First-principles data

crystal  symmetry  theory  cell volume per atom [A^3/atom]
Mo2B2O9  Pm  r2SCAN  12.7